Computed values

At the r2SCAN meta-GGA level, Zn₄Cu₂Sr₃ (P6̄m2) shows a colour CIELAB (L*) of 85, a colour CIELAB (a*) of 1, a colour CIELAB (b*) of 4 and a colour CIELAB (C*) of 4.
At the r²SCAN+rVV10 level, LaIn2Bi (P4/mmm) shows a colour CIELAB (L*) of 84, a colour CIELAB (a*) of 5, a colour CIELAB (b*) of 4 and a colour CIELAB (C*) of 7.
At the r2SCAN meta-GGA level, CaPd2Al10 (Cmcm) shows a colour CIELAB (L*) of 86, a colour CIELAB (a*) of 1, a colour CIELAB (b*) of 0.00 and a colour CIELAB (C*) of 1.
At the r2SCAN meta-GGA level, GaSr₂Ge (Amm2) shows a colour CIELAB (L*) of 72, a colour CIELAB (a*) of 4, a colour CIELAB (b*) of -2 and a colour CIELAB (C*) of 4.
At the r²SCAN+rVV10 level, LaSb₃ (Pm3̄m) shows a colour CIELAB (L*) of 85, a colour CIELAB (a*) of -2, a colour CIELAB (b*) of 4 and a colour CIELAB (C*) of 4.
At the r2SCAN meta-GGA level, Ga₂Zn₄Y (Cmmm) shows a colour CIELAB (L*) of 83, a colour CIELAB (a*) of -1, a colour CIELAB (b*) of 2 and a colour CIELAB (C*) of 2.
At the r²SCAN+rVV10 level, CuLaSb₂ (P4/nmm) shows a colour CIELAB (L*) of 74, a colour CIELAB (a*) of -1, a colour CIELAB (b*) of -1 and a colour CIELAB (C*) of 1.
According to r2SCAN meta-GGA, IrDySi₃ (I4mm) has a colour CIELAB (L*) of 78, a colour CIELAB (a*) of 2, a colour CIELAB (b*) of 0.00 and a colour CIELAB (C*) of 2.
According to r2SCAN meta-GGA, Pt₃Ir₃Zr₁₀ (P6̄2m) has a colour CIELAB (L*) of 79, a colour CIELAB (a*) of -1, a colour CIELAB (b*) of 6 and a colour CIELAB (C*) of 6.
At the r2SCAN meta-GGA level, Zr3Rh2PdIn2Al (Amm2) shows a colour CIELAB (L*) of 79, a colour CIELAB (a*) of -2, a colour CIELAB (b*) of 3 and a colour CIELAB (C*) of 4.
According to r2SCAN meta-GGA, Co₅TiSc₄ (P4/mmm) has a colour CIELAB (L*) of 75, a colour CIELAB (a*) of -2, a colour CIELAB (b*) of -3 and a colour CIELAB (C*) of 4.
At the r2SCAN meta-GGA level, Zn₄CuY (Pmma) shows a colour CIELAB (L*) of 80, a colour CIELAB (a*) of 2, a colour CIELAB (b*) of -1 and a colour CIELAB (C*) of 2.